First-principles data

Q: What does r2SCAN+rVV10 give for CsCl-type ammonium fluoride?
A: The effective mass of electrons is 0.49 m0.

Task: estimate the r2SCAN+rVV10 result for LiInBr2 in Pnma.
Answer: energy above hull (E_hull) 55 meV atom⁻¹, crystal binding energy relative to isolated atoms 2.99 eV/atom and crystallographic density Dx 4.30 g cm⁻³